Calculated properties

With r2SCAN meta-GGA, we obtain for an O vacancy with added 2 F near the interface of SiO2 on Si0.75Ge0.25(110) strained to Si (a-SiO2 side of interface 1, d = 0.3 Å) (remark: one site in one model; not checked against measurements) a binding energy of 2 F relative to free atoms (positive = bound), in charge state 0 before and after of 10.10 eV, an energy to remove 2 F atoms to the free-atom limit, Fermi level at the top of the Si0.75Ge0.25 valence band of 10.10 eV, a binding energy relative to 2 free F atoms (positive if bound), Fermi level at mid-gap of Si0.75Ge0.25 of 10.10 eV and a dissociation energy into 2 free F atoms, Fermi level at the CBM of Si0.75Ge0.25 of 10.10 eV.
With HSE06 hybrid DFT, we obtain for atomic nickel adsorbed on a freestanding buckled honeycomb monolayer of antimony a ground-state charge for electron chemical potential at midgap of 0.00 e and an only stable charge state q of 0.00 e.
Calculations on gaseous AlCl2(dmae) (name: dichloro(2-dimethylaminoethoxo)aluminium) with CCSD(T)//ωB97X-D3(BJ) (remark: not checked against measurements) yield a vertical ionization potential of 10.15 eV and an adiabatic ionization potential of 9.48 eV.
Calculations on one Ga atom on free-standing monolayer 1H-MoTe2 with one Mo vacancy with RPBE on r²SCAN+rVV10 geometries (remark: the same calculation in r2SCAN+rVV10 missed its lab check; the highest hop lies on one face, not in the crossing) yield a saddle-point energy for passing through, measured from the free-atom limit of -1.46 eV and a relative energy of the pass-through transition state (zero: adatom on pristine sheet) of -0.70 eV.
With HISS, we obtain for substitutional nitrogen (N_O) near the interface in an amorphous SiO2-on-InGaZnO4 stack, both layers amorphous (3.0 Å into the amorphous InGaZnO4 from interface 1, at a site bonded to 1 Ga + 1 In + 2 Zn, Fermi level at the VBM of amorphous InGaZnO4, against N2 molecules and O2 molecules) (remark: one site in one model; includes a wider rearrangement of the stack; an unsure charge correction; its depth differs with its charge; not checked against measurements) a ΔE_f, charge state +3 of -2.71 eV.
With BEEF-vdW on rev-vdW-DF2 geometries, we obtain for an ordered monolayer of the carboxylic acid C12H24O3 (R-COOH → RCOO* + ½ H2, R = 11-hydroxyundecyl) on pristine (111) facet of Al (Γ = 4.15 molecules nm⁻², 2/cell) (remark: this kind of calculation missed its lab check; such changes were mostly too negative; a thicker slab binds a little more weakly) a WF shift vs. uncoated substrate of -2.17 eV.
With ωB97M-V//ωB97X-D3(BJ), we obtain for gaseous ScCl3(py) (name: trichloro(pyridine)scandium) (remark: not checked against measurements) a vertical ionization potential of 10.64 eV, an adiabatic ionization potential of 9.74 eV, a vertical electron affinity (VEA) of 0.93 eV, an EA (adiabatic) of 1.46 eV and a vertical detachment energy of the anion of 1.80 eV.
With r²SCAN+rVV10, we obtain for one In atom on free-standing monolayer 1H-MoS2 with O in place of both S atoms of one column (where it lands) (remark: this method missed its lab check) a vertical distance from the sheet midplane of 3.35 angstrom.
Calculations on the homogeneous gas reaction in which RuCl2(CO)3 and Zn(C2H5)2 swap ligands to yield Ru(C2H5)Cl(CO)3 and Zn(C2H5)Cl with PBE0-D3(BJ)//ωB97X-D3(BJ) (remark: not checked against measurements) yield a ΔH of reaction at 298 K of -107.3 kJ/mol.
Calculations on a substitutional Ir impurity at the Zr site in monoclinic ZrO2 [P21/c, #14] (charge +2, spin 3/2, about C1 symmetry, nucleus: O with 1 Ir at 1.98 Å and 3 Zr at 2.23 to 2.42 Å, 1.98 Å from the atom with the most spin) with DD-PBE0 on HSE06 geometries yield an isotropic hyperfine parameter a for ¹⁷O of -4.06 MHz, an A_dip(¹⁷O) (A∥ = A_iso + 2A_dip) of 4.38 MHz, an electric quadrupole interaction constant eQV_zz/h of O-17 of -4.85 MHz and a site spin magnetisation (Voronoi-cell integration) of 0.138 electrons.
Calculations on the reaction HfHCpCl* → HfCpCl* + H* on Hf/N-terminated HfN(100) with harmonic transition-state theory on r²SCAN+rVV10//rev-vdW-DF2 (remark: the same calculation in rev-vdW-DF2 missed its lab check on barriers) yield a log10(k_f/s⁻¹) at 200 °C of 3.2, a log10(k_f/s⁻¹) at 300 °C of 4.9, a log10(k_f/s⁻¹) at 400 °C of 6.2 and a log10 of the reverse rate coefficient in s⁻¹ per surface site at 300 °C, for unit coverages of the reacting species of 9.0.
Calculations on Ti_W in free-standing monolayer 2H-WTe2 with HSE06 hybrid DFT (remark: such sites, shapes and spins missed their lab check) yield a shortest Ti–Te bond length, charge state +1 of 2.74 angstrom, a Bader charge of Ti for the defect in charge state +1 of 1.44 e, a shortest Ti–Te bond length, charge state 0 of 2.72 angstrom, a Bader charge of Ti for the defect in charge state 0 of 1.43 e, a net spin magnetic moment (q = -1) of 1 μ_B and a shortest Ti–Te bond length, charge state -1 of 2.70 angstrom.
With DD-PBE0 on HSE06 geometries, we obtain for Ge on Hf's site in HfSiO4 [I41/amd] (charge +1, spin 1/2, about C1 symmetry, nucleus: O with 1 Si at 1.64 Å and 2 Hf at 2.15 to 2.24 Å, 2.53 Å from the atom with the most spin) an isotropic hyperfine parameter a for ¹⁷O of -18.4 MHz, an A_dip(¹⁷O) (A∥ = A_iso + 2A_dip) of -18.4 MHz, an electric quadrupole interaction constant eQV_zz/h of O-17 of 2.20 MHz and a site spin magnetisation (Voronoi-cell integration) of 0.104 electrons.
With r2SCAN meta-GGA, we obtain for an O atom (bonded to 2 In and 1 Ga; 2.98 Å from the defect) at an O vacancy with one H 3.0 Å away (charge +1; as H on metal; the missing O was bonded to 2 In and 2 Ga; the metals nearest to the vacant site are In at 2.2 Å, Ga at 2.4 Å, Ga at 2.4 Å, In at 2.8 Å and Ga at 3.4 Å) in amorphous ternary oxide containing indium and gallium in a mole ratio of 1 to 1 (remark: not checked against measurements; a learned potential made the glass; without the cell's charged background, about 0.2 eV higher per unit of positive charge; with the core hole its sign may differ) an O 1s binding energy shift without final-state effects, relative to the O average in the defect-free film of 0.08 eV and an O 1s binding energy shift in the initial-state approximation, relative to the same atom without the defect of -0.02 eV.
With rev-vdW-DF2, we obtain for W_2 adsorbed on TMS-functionalized α-cristobalite SiO2(101) (2.4 O-TMS and 2.4 OH groups per nm²) (lowest total energy among the structures sampled, no cluster-surface reaction) (remark: the same calculation in r2SCAN+rVV10 missed its lab check; may include a change of the surface itself; an atom lies within the surface; rests on an intact structure that is metastable against reacting with the surface) an energy released per atom when isolated adatoms aggregate into the cluster (positive if exothermic) of 2.75 eV, an energy cost of splitting off one atom as an isolated adatom of 5.49 eV, a ΔE per atom relative to bulk metal of 5.50 eV and a mean adsorption energy per atom relative to free atoms (positive = exothermic) of 3.23 eV.
Calculations on a substitutional Y impurity at the Hf site complexed with a substitutional F impurity at the O site in monoclinic HfO2 (charge -1, spin 1/2, on the O site with 3 Hf at a mean 2.08 Å, about C1 symmetry, nucleus: Hf with 7 O at 2.07 to 2.25 Å, 3.19 Å from the atom with the most spin) with HSE06 hybrid DFT yield a site spin magnetisation (Voronoi-cell integration) of 0.167 electrons, a s-orbital spin population in the atom's PAW sphere of 0.001 electrons, a site-projected net spin of p character (PAW sphere) of 0.003 electrons and a d contribution to the site's PAW-sphere spin magnetisation of 0.139 electrons.
Calculations on the reaction Ti(CH3)2Cp2* + H* → Ti(CH3)Cp2* + CH4* on Si-terminated TiSi(210) (axes b < c < a) with harmonic transition-state theory on r²SCAN+rVV10//rev-vdW-DF2 (remark: the same calculation in rev-vdW-DF2 missed its lab check on barriers) yield a 200 °C forward rate constant per site at unit coverages, log10(k/s⁻¹) of 2.6, a 300 °C forward rate constant per site at unit coverages, log10(k/s⁻¹) of 4.5, a 400 °C forward rate constant per site at unit coverages, log10(k/s⁻¹) of 5.9 and a log10 of the reverse rate coefficient in s⁻¹ per surface site at 300 °C, for unit coverages of the reacting species of -3.4.
Calculations on gaseous TiCl3(NCO) (name: trichloro(isocyanato)titanium) with binary-encounter-Bethe (BEB) theory on G0W0 levels//ωB97X-D3(BJ) (remark: not checked against measurements) yield an electron-impact ionization rate constant (Maxwellian EEDF, T_e = 2 eV) of 2.4e-16 m³/s, an electron-impact ionization rate constant (Maxwellian EEDF, T_e = 3 eV) of 2.5e-15 m³/s, an electron-impact ionization rate constant (Maxwellian EEDF, T_e = 5 eV) of 2e-14 m³/s and an electron-impact ionization rate constant (Maxwellian EEDF, T_e = 10 eV) of 1.1e-13 m³/s.
Calculations on Al(CH3CH(CH2)CH3)2(Me-amd) adsorbed on Al/Co-terminated CoAl(110) (Me-amd: N,N'-dimethylacetamidinate) with r²SCAN+rVV10//rev-vdW-DF2 (remark: the same calculation in rev-vdW-DF2 missed its lab check on binding energies; the program warned about an electronic state; the slab's lower magnetic state isn't used) yield a ΔG_ads (harmonic approximation, 400 °C, 10 Pa) of -0.04 eV.
Calculations on P21/c-phase HfO2 with 6.25% of the cation sites taken by Sc and 3.12% of the anion sites taken by H (zero pressure, one Hf30Sc2O62H2 SQS) with r²SCAN+rVV10 yield a monoclinic angle β of 99.5 ° and a cell volume normalised by the number of cation sites of 34.20 Å³.
With PBEsol on HSE06 geometries, we obtain for Y on Al's site next to Zr on Al's site in α-Al2O3 [R-3c] (charge -1, spin 1, about C1 symmetry, nucleus: O with 2 Al at 1.73 to 1.81 Å, 1 Y at 2.10 Å and 1 Zr at 2.14 Å, 2.14 Å from the atom with the most spin) an isotropic hyperfine parameter a for ¹⁷O of 3.52 MHz, an A_dip(¹⁷O) (A∥ = A_iso + 2A_dip) of 1.36 MHz, an electric quadrupole interaction constant eQV_zz/h of O-17 of -2.43 MHz and a site spin magnetisation (Voronoi-cell integration) of 0.086 electrons.
Calculations on a Ga atom (with a share of the trapped electrons; neighbours O at 1.90, 1.90 and 1.91 Å; nearest metal Ga at 2.39 Å; 2.25 Å from the defect) at an O vacancy holding one H (charge -1; as H on metal; the missing O was bonded to 3 Ga; nearest metals Ga at 1.9 Å, Ga at 2.2 Å, Ga at 2.5 Å, Ga at 2.5 Å and Ga at 2.9 Å) in amorphous ternary oxide containing indium and gallium in a mole ratio of 1 to 2 with r²SCAN ΔSCF (remark: not checked against measurements; a learned potential made the glass; metals trap two of the electrons, and in HSE06 such forms are almost never as stable as charge +1; includes a lasting rearrangement of the glass; without the cell's charged background, about 0.2 eV higher per unit of positive charge) yield an E_B(Ga 2p) − ⟨E_B(Ga 2p, defect-free film)⟩ of -0.64 eV.
Calculations on WS2 [P63/mmc, #194] (polytype 2H, tensile axis [2-1-10], other σ_ij = 0) with r²SCAN+rVV10 (remark: the structure may change to another form before the highest stress) yield a gap between the layers (at 20% tensile strain) of 2.942 Å, a gap between the layers (at 22.5% tensile strain) of 2.923 Å and a gap between the layers (at 25% tensile strain) of 2.920 Å.
With rev-vdW-DF2, we obtain for SiH4 on Ru(10-15) with 8.9 preadsorbed O atoms per nm² (slab area 1.35 × 10⁻¹⁴ cm² per cell) (remark: the layer rearranges into a higher form than its reference, and a lower one may exist; it may split as it lands; the search may have missed a lower arrangement of the layer) a nearest-neighbour Si_ads–Ru_surf distance of 2.38 angstrom, a nearest-neighbour H_ads–Ru_surf distance of 1.68 angstrom and a d_max(Si-H) within the adsorbate of 1.80 angstrom.
Calculations on one He atom in Si-rich a-SiN:H with 13 at.% H (Si52N56H16 model) (solute at rest in its lowest-energy site in one amorphous cell, centred 2.52 Å from the nearest atom of the solute-free host, minimum solute–host separation r(He–H) = 2.56 Å) with r²SCAN+rVV10 (remark: the glass is a bond-switching model) yield an ω_harm of the guest (highest mode, fixed host) of 180 cm⁻¹, a 2nd largest harmonic wavenumber of the guest species with the host immobilized of 90 cm⁻¹ and a harmonic wavenumber ν̃ of the 3rd highest guest mode in a rigid glass matrix of 60 cm⁻¹.
Calculations on a substitutional C impurity at the O site in wurtzite ZnO (+4 charge state, C relaxes to an interstitial-like position next to the vacated site) with r²SCAN + T-matrix (remark: not checked against measurements; the defect's scattering is probably a little low; a charged defect's resonance can depend on the cell's size; rough, as an atom is too loosely held to be harmonic) yield a lowest resonance frequency in phonon scattering from the phase shifts, including broad resonances of 0.70 THz.
Calculations on the etch step (*Ge)2(*SiH)Ge• + CCl4(g) → (*Ge)2(*SiH)GeCl + CCl3(g) (the dangling bond taking Cl from CCl4) on H/Si0.5Ge0.5(100)-(2×1) at a coverage of one H on each dimer atom (simulation box with 1.22 nm² in-plane area) with transition-state theory on rev-vdW-DF2//r²SCAN+rVV10 (remark: r2SCAN+rVV10 missed its lab check on barriers; one random arrangement of the alloy; semilocal DFT tends to lower or remove radicals' barriers) yield a common logarithm of the rate in s⁻¹ per empty site for crossing the barrier from the gas at 1 Torr and 600 °C of 4.2.
Calculations on a Zn atom (neighbours O at 1.88, 1.93, 2.04 and 2.09 Å; nearest metal Zn at 2.81 Å) in amorphous ternary oxide containing indium and zinc in a mole ratio of 1 to 5 (non-defective cell, melt-quench realization 5) with HSE06 ΔSCF on r²SCAN geometries (remark: not checked against measurements; a learned potential made the glass) yield an E_B(Zn 2p) − ⟨E_B(Zn 2p, defect-free film)⟩ of 0.25 eV.
Calculations on a C atom (in C2H4O2; bonded to 2 O and C, and to Si of the surface) of reacted acetic acid (inserted into a surface Si-Si bond) on bare Si(111), with adatoms and rest atoms (2×2) (areal coverage of 0.65 per square nanometer) with r²SCAN ΔSCF on r²SCAN+rVV10 geometries (remark: the real surface's full reconstruction is left out; other products may be lower) yield an E_B(C 1s) (adsorbate-free surface E_vac = 0, calibrated to one experimental line) of 291.70 eV.
Calculations on a surface Cu atom (bonded to 9 Cu, and to Cl and Al of the adsorbate; 0.1 Å above the adsorbate-free surface's top heavy atom; one of 2 alike) beside intact adsorbed AlMeCl2 on pristine copper (111) substrate (areal coverage of 1.14 per square nanometer) with PBEsol ΔSCF on r²SCAN+rVV10 geometries (remark: its lab check passed, but had no case like this) yield a Cu 2p3/2 core-level binding energy relative to E_F (calibrated against one experimental peak) of 932.71 eV and a XPS chemical shift of Cu 2p3/2 from the substrate component of -0.10 eV.
With PBEsol ΔSCF on r²SCAN+rVV10 geometries, we obtain for a surface Ga atom (bonded to 5 O; 1.8 Å below the adsorbate-free surface's top heavy atom) beside reacted SiH2Cl2 (split into SiH2 (on O) and 2 × Cl (on Ga)) on adsorbate-free β-Ga2O3(010) (areal coverage of 0.73 per square nanometer) (remark: its lab check passed, but had no case like this; the surface is metastable, as it has a lower form; its calibration, in a metal, may not carry over; other products may be lower) an E_B(Ga 2p3/2) (adsorbate-free surface E_vac = 0, calibrated to one experimental line) of 1123.56 eV.
With r2SCAN meta-GGA, we obtain for a Zn atom (bonded to 4 O; 2.33 Å from the defect) at interstitial H (charge +1; as a hydroxyl; nearest metals Zn at 2.3 Å, In at 2.5 Å, In at 2.5 Å, In at 2.7 Å and In at 2.8 Å) in amorphous ternary oxide containing indium and zinc in a mole ratio of 1 to 3 (remark: such values missed their lab check; a learned potential made the glass) a QCC C_Q for Zn-67 of -17.1 MHz and an EFG tensor asymmetry of 0.52.